Calculated properties

crystal & functional & remark & migration barrier of the pair of substitutional Mg and a vacancy on Rh sites [eV] \\
\hline
Mg diffusion in bulk fcc Rh & r²SCAN & this method missed its lab check & 1.85 \\